[r²SCAN] bcc-W(110)/H/bcc-W(110) with an interfacial H areal density of 12.3 nm⁻², bottom-up layer sequence, 0° between close-packed rows (remark: an idealized interface; a lower structure may exist): mean Bader charge of the interlayer's H atoms = -0.43 e, shortest H-W distance = 1.82 Å